Within PBEsol ΔSCF on r2SCAN+rVV10 geometries, a surface Ti atom (bonded to 5 Si, and to O of the adsorbate; level with the adsorbate-free surface's top heavy atom) beside reacted O2 (split into 2 × O (on Si and Ti)) on TiSi2(001) (Strukturbericht C54, clean surface) (coverage 0.64 per nm²) (remark: its lab check passed, but had no case like this; the thin slab distorts; the surface is metastable, as it has a lower form; other products may be lower) is found to have an E_B(Ti 2p3/2) − E_B(substrate Ti 2p3/2) of 0.94 eV.
A surface Ti atom (bonded to 5 N, and to N of the adsorbate; 0.1 Å below the adsorbate-free surface's top heavy atom) beside intact adsorbed Hf(NMe2)4 on clean TiN(100) surface (coverage 0.86 per nm²) was studied in PBEsol ΔSCF on r2SCAN+rVV10 geometries (remark: its lab check passed, but had no case like this), where its E_B(Ti 2p3/2) − E_B(substrate Ti 2p3/2) equals -0.11 eV.